Computed values

[LDA] RuTlF6 (R-3m), (11-20) face, film thickness 7.7 Å: electron affinity = 7.01 eV
[HSE] SnSi11 (P31m): calculated widest gap near the Fermi level = 0.890 eV, calculated gap between filled and empty levels = 0.890 eV
[HSE] BaCu2Al (R-3m), (10-10) surface, 12.3 Å film: calculated band gap = 0.00 eV
[vdW-DF2] Y3Cu2Ga9 (C2/m), Pb substituting for Ga (6-fold site), 1 in 18 (remark: doubtful: it includes the strain energy of another functional's geometry): substitution energy = 0.74 eV
[r²SCAN+rVV10] Ba3Sn2O7 (I4/mmm), Nb substituting for Sn, 1 in 4 (remark: doubtful: it includes the strain energy of another functional's geometry): substitution energy = -2.57 eV
[vdW-DF3-opt1] CaLa2Pd (Pnma), (001) face, film thickness 9.6 Å: work function = 3.19 eV
[r²SCAN] TiWMn4 (F-43m), neutral H interstitial, 24-atom cell, from the pure elements: defect formation energy = 0.31 eV
[r²SCAN] NbTa8 (I4/mmm): volume = 18.0 Å³ per atom
[r²SCAN+rVV10] CdSnZn2Te4 (I-4), (100) face, film thickness 13.0 Å (remark: doubtful: the cells may differ in a second way, such as a distortion that only some of them made, so their differences needn't come from the stated change): surface energy = 0.47 J/m²
[HISS] W8Cr (I4/mmm): density of states within about 0.4 eV of the Fermi level = 0.322 states/eV per atom
[r²SCAN] WAs2 (Cmc2_1), (010) face, film thickness 5.9 Å: surface energy = 0.94 J/m²
[WC] AuSn4Sb (C2/c), (001) surface, 8.8 Å film (remark: doubtful: it includes the strain energy of another functional's geometry): surface energy = 0.49 J/m²
[HSE] CsYMnBr6 (P312), (11-20) face, film thickness 14.0 Å: ionization potential = 7.40 eV
[GGA-PBEsol] beta-Si3N4 (P6_3/m), indium atom occupying a silicon lattice site, substitution level 1/12 (remark: doubtful: the moment doesn't fit the electron count, so bands are partly filled on this k-mesh): calculated widest gap near the Fermi level = 3.912 eV, calculated gap between filled and empty levels = 0.000 eV [experiment: undoped Si3N4 (amorphous): band gap 5.0 eV (approximate value)]
[LDA] RuNi5Al6 (Cmmm), (010) face, film thickness 6.1 Å: density of states within about 0.2 eV of the Fermi level = 0.496 states/eV per atom
[LDA] FeCu2Al4 (I4/mmm) (remark: doubtful: it includes the strain energy of another functional's geometry): energy of formation = -0.30 eV per atom